DFT results

compound, space group, system, lab value, theory, remark, formation energy from the elements [eV atom⁻¹]
ordered Ga₀.₅Sc₀.₅N, "R3m, #160", -, -, MACE-MPA-0 (machine-learned potential), -, -1.02
InScZnO4, R3m, -, -, MACE-MPA-0 (machine-learned potential), -, -2.33
Nb₂SC, "Imm2, #44", -, -, DFT (PBE), -, -0.69
B₂O₃ (boron oxide), "R-3c, #167", -, "B2O3 (phase not stated): formation enthalpy = -305.3 kcal/mol, or -2.648 eV/atom (298 K)", rev-vdW-DF2, -, -2.49
Bi₂SbAsSe₃Te₃, "Pm, #6", -, -, DFT (LDA), doubtful: it includes the strain energy of another functional's geometry, -0.18
ordered In₀.₅Al₀.₅N, "I-42d, #122", -, -, PET-MAD-S 1.6 (machine-learned potential), -, -0.85
ilmenite (TiFeO₃), -, -, "formation enthalpy = -1231.9 kJ/mol (ilmenite, 298.15 K)", DFT (PBE), -, -2.23
Ti₂Mo₂CN, "I-4m2, #119", -, -, PET-OMAD-S (machine-learned potential), -, -0.70
ThTe₃ (thorium tritelluride), "P2₁/m, #11", -, -, rVV10, -, -0.93
AlCu, "R-3m, #166", -, "AlCu (η2, C2/m): formation enthalpy = -39.9 kJ/mol", DFT (PBEsol), -, -0.12
HfZrS3Te, P3m1, -, -, SCAN, doubtful: it includes the strain energy of another functional's geometry, -1.59
ScGaO₃, "Pnma, #62", -, -, MACE-MPA-0 (machine-learned potential), -, -2.79
ZrGe2SiO8, Pmmm, -, -, SevenNet-0 (machine-learned potential), -, -2.17
AgMnPO₄ (silver manganese phosphate), "P-1, #2", -, -, DFT (r2SCAN), -, -1.96
NaH₄PO₅, "P2₁/m, #11", -, NaH4PO5 (Pna21): formation enthalpy = -438.1 kcal/mol (298 K), SCAN, doubtful: it includes the strain energy of another functional's geometry, -1.74
ordered Zr₀.₅Ti₀.₅Si₂, "Amm2, #38", -, -, DFT (PBEsol), -, -0.70
Ni₆Al₇In₂, "R3, #146", -, -, DFT (PBEsol), doubtful: it includes the strain energy of another functional's geometry, -0.51
Pt3S2Se4, C2/m, "sheet, 1 layer", -, PET-OMAD-S (machine-learned potential), doubtful: it includes the strain energy of another functional's geometry, -0.38
SnO, Pbcm, -, "SnO (P4/nmm): formation enthalpy = -285.8 kJ/mol, or -1.481 eV/atom (298 K)", rev-vdW-DF2, -, -1.41
Al5P4As, I-4, -, -, DFT (r2SCAN), doubtful: it includes the strain energy of another functional's geometry, -0.72
ordered Cd₀.₅Zn₀.₅Se₀.₅Te₀.₅, "R3m, #160", -, -, DFT (r2SCAN), -, -0.67
ordered Cd₀.₇₅Zn₀.₂₅Te₀.₅Se₀.₅, "Cmm2, #35", -, -, PET-OMAD-S (machine-learned potential), -, -0.47
ordered In₀.₂Ga₀.₈As, "I-4, #82", -, -, DFT (PBEsol), -, -0.29
Cd5S2SeTe2, R3m, -, -, DFT (PBEsol), -, -0.47